Computed values

With HSE06 ΔSCF on r²SCAN+rVV10 geometries, we obtain for an O atom (in OH; bonded to H, and to 2 Hf of the surface) of reacted acetic acid (split into C2H3O (on Hf and O) and OH (on Hf)) on pristine (001) facet of m-HfO2 (adsorbed at a surface density of 0.95 × 10¹⁴ per cm²) (remark: its lab check passed, but had no case like this; the surface is metastable, as it has a lower form; other products may be lower) an O 1s BE (vs. E_vac of the adsorbate-free surface, one-point calibration to experiment) of 537.12 eV and a XPS chemical shift of O 1s from the substrate component of 1.08 eV.